TiAl3 intermetallic (I4/mmm), titanium-site scandium (ScTi), element-rich limits at μi = μi(pure element) or where a vacancy formation energy reaches zero, other compounds neglected by PBEsol on r2SCAN geometries (remark: not checked against measurements) → defect formation energy of dissolved Sc, Ti-rich chemical potentials, bulk Sc reference 0.27 eV, defect formation energy of dissolved Sc, Al-rich chemical potentials, bulk Sc reference -1.35 eV
the gas-phase ligand exchange Ti(CH3)2Cp2 + SiH3N(CH3)2 → Ti(N(CH3)2)(CH3)Cp2 + SiH3CH3 by PBE0-D3(BJ)//ωB97X-D3(BJ) (remark: not checked against measurements) → enthalpy of reaction at 298 K -30.1 kJ/mol
amorphous In-Zn mixed oxide with a molar In-to-Zn ratio of 2:1, In atom (bonded to 6 O at 2.04 to 2.48 Å), melt-quench model no. 8, without defects by r2SCAN (remark: such values missed their lab check, which had only other elements; a learned potential made the glass) → QCC C_Q for In-115 143 MHz, EFG asymmetry parameter η 0.65
β-Si3N4(0001) terminated with 6.0 NH2 and 6.0 NH groups per nm², reaction N-Zr(C5H5)(NH2)2* + NH3 → N-Zr(NH2)3* + CpH (co-reactant's ligand exchange; following N-H* + ZrCp(NMe2)3 → N-Zr(C5H5)(NMe2)2* + HNMe2 and then N-Zr(C5H5)(NMe2)2* + NH3 → N-Zr(C5H5)(NH2)(NMe2)* + HNMe2 and then N-Zr(C5H5)(NH2)(NMe2)* + NH3 → N-Zr(C5H5)(NH2)2* + HNMe2; the grafted Zr is bonded to one NH of the surface), 1.50 nm² surface cell by transition-state theory on RPBE//r2SCAN+rVV10 (remark: r2SCAN+rVV10 missed its lab check on barriers; a higher saddle may lie on the way) → base-10 logarithm of the forward reaction rate (s⁻¹ per vacant site) for the gaseous reactant at 1 Torr and 100 °C -17.6, base-10 logarithm of the forward reaction rate (s⁻¹ per vacant site) for the gaseous reactant at 1 Torr and 200 °C -13.3, base-10 logarithm of the forward reaction rate (s⁻¹ per vacant site) for the gaseous reactant at 1 Torr and 300 °C -10.4, base-10 logarithm of the forward reaction rate (s⁻¹ per vacant site) for the gaseous reactant at 1 Torr and 400 °C -8.4
amorphous La2O3 on amorphous HfO2, O atom (bonded to 4 La at 2.25 to 3.14 Å; 6.3 Å from the defect's centre; 4.9 Å into the amorphous La2O3 from the other interface) at an O vacancy (charge +1; spin moment 1 μB; 3.5 Å into the amorphous La2O3 from the interface) in a stack by PBEsol ΔSCF on HSE06 geometries (remark: atoms' shifts narrowly missed their lab check; one small model of the interface; the mean of any spin-split line) → change in the same atom's O 1s binding energy on introducing the defect 0.07 eV
Pt at the Σ5 (210)[001] symmetric tilt grain boundary in fcc Ir, one solute atom per 0.83 nm² by PBEsol (remark: only its sign in r2SCAN was checked against measurements; the fracture surfaces are metastable) → Rice-Wang change in cleavage work per impurity atom (negative when embrittling), impurity at its minimum-energy site on either cleaved surface -0.53 eV
wurtzite Zn0.67Mg0.33O containing 4.17 at.% beryllium relative to total cations, stress-free, single Zn30Mg16Be2O48 special quasirandom structure, lowest-barrier path found without constraints for polarization reversal in 48 formula units by r2SCAN+rVV10 → V‡ per cation site 23.34 Å3, (c/a)_TS 1.587, computed energy gap (at the transition state) 2.1 eV
ferroelectric TaLiO3 (R3c), gold interstitial defect (Au(i)), using elemental reference phases for the atomic chemical potentials by rev-vdW-DF2 with HSE06 band edges (remark: a lower state may be missing; the guest may have taken a host atom's site; not checked against measurements) → formation energy ΔEf with the Fermi level at the center of the bandgap 3.71 eV, favoured charge state with the Fermi energy at the middle of the band gap 1 e
borophosphosilicate glass (Si28B6P4O75, B:P:Si = 3:2:14), reaction B-O + HBr → B-Br + H-O of one molecule with one B-O bond, min. found across such bonds by r2SCAN on r2SCAN+rVV10 geometries (remark: the same calculation in r2SCAN+rVV10 missed its lab check on reaction energies; the glass is a bond-switching model; the attacked bond doesn't fully break) → energy change on reaction, starting from the free gas and the gas-free glass (negative when favoured) 0.03 eV
surface reaction CHCHCCCHCHCC(ads) + O(ads) → CCHCCCHCHCC(ads) + OH(ads) on Rh(100) by optB88-vdW//rev-vdW-DF2 (remark: the same calculation in rev-vdW-DF2 missed its lab check) → activation energy relative to the separately adsorbed reactants 1.27 eV
zinc-blende ZnS(110), with one H2S for each top Zn, a third of them split into SH and H, band of the torsion of SH2 bonded to Zn (one mode per cell) at the reacting site after the step S-H* + MoO2Cl2 → S-MoO2Cl* + HCl, 1.2 nm² cell by PBEsol (remark: not checked against measurements; the product may have lower forms; less sure, as it couples to atoms that were held; rough, from few k-points) → IR intensity per cell summed over both in-plane directions 130 km/mol
V2N (vanadium nitride) (P-31m), dissolved Fe, element-rich limits at μi = μi(pure element) or where a vacancy formation energy reaches zero, other compounds neglected by RPBE on r2SCAN geometries (remark: the same calculation in r2SCAN missed its lab check) → equilibrium activation energy for diffusion by the V vacancy mechanism, relative to its most stable site (V-rich limit) 4.56 eV, activation energy for V-vacancy-mediated diffusion at equilibrium under N-rich conditions, referenced to the most stable site 3.29 eV